DFT results

crystal & symmetry & system & method & remark & result \\
\hline
rhombohedral Pt$_{2}$Cu$_{3}$ intermetallic & R$\bar{3}$m, no. 166 & - & HSE06 hybrid DFT & - & formation energy -0.10 eV per atom \\
monoclinic CoAg$_{4}$Ni$_{3}$ intermetallic & Pm, no. 6 & - & EAM (force field) & - & G$_{VRH}$ 34.49 GPa; Hill Young's modulus E$_{H}$ 94.60 GPa; max. Γ phonon freq. (computed cell) 244.4 1/cm; ν$_{VRH}$ 0.371; polycrystalline longitudinal elastic wave velocity v$_{l}$ 4.201 km s⁻¹; S-wave velocity of the polycrystalline material 1.901 km s⁻¹ \\
Ti2FeIr2PdTl2 & P-4m2 & - & DFT (PBEsol) & - & V/N 15.5 A^3/atom \\
tetragonal Fe$_{3}$CoMnNi intermetallic & P4mm, no. 99 & +1.6% biaxial strain in the (001) plane & r2SCAN meta-GGA & - & density of states within about 0.2 eV of the Fermi energy 0.802 states/eV per atom; DOS spin polarization near E$_{F}$ -42.34 %; highest spin moment of any atom 3.043 μ_B \\
tetragonal AgSnBi intermetallic & I4mm, no. 107 & - & DFT-LDA & - & V/N 23.9 A^3/atom \\
trigonal Ba$_{2}$SrAl$_{2}$SnO$_{9}$ & P$\bar{3}$m1, no. 164 & +2.25% biaxial strain in the (0001) plane & r2SCAN meta-GGA & - & V/N 12.8 A^3/atom \\
tetragonal AuCu$_{2}$Mg intermetallic & I$\bar{4}$m2, no. 119 & - & PET-MAD-S 1.6 (machine-learned potential) & - & bulk modulus B 106 GPa \\
Ga3Al2P4Sb & Imm2 & +1.5% biaxial strain in the (001) plane & OFR2 & - & effective mass of electrons 0.18 m0 \\
tetragonal Au$_{5}$Al intermetallic & P4/mmm, no. 123 & +1.6% biaxial strain in the (001) plane & r2SCAN meta-GGA & - & lattice parameter along the a axis 3.540 Å; unit cell dimension c 8.348 Å; mass density 16.06 g/cm3; ⟨d$_{NN}$⟩ 2.720 Å; distance from gold to the closest atom in its first coordination shell 2.668 Å; distance from Au to its farthest first-shell neighbor 3.540 Å \\
PtTlSe & C2/m & - & r2SCAN meta-GGA & - & formation energy -0.40 eV per atom \\
LiLa2NbO6 & P21/c & +1% uniaxial strain along [001] & r2SCAN meta-GGA & - & effective mass of electrons 2.15 m0 \\
orthorhombic Al$_{5}$Cd intermetallic & Pmma, no. 51 & - & HSE06 hybrid DFT & doubtful: the k-mesh, or the interpolation on it, may be too coarse & density of states within about 0.4 eV of the Fermi energy 0.327 states/eV per atom \\